r²SCAN gives sulfur impurity at the Σ5 (310)[001] symmetric tilt boundary in fcc copper (substituting for Cu, 2.47 solute atoms per nm²) a d_min(S-Cu) of 2.27 angstrom, a Bader charge q_B of the S impurity of -0.78 e and a solute-induced expansion normal to the boundary (relative to the clean boundary) of 0.06 angstrom.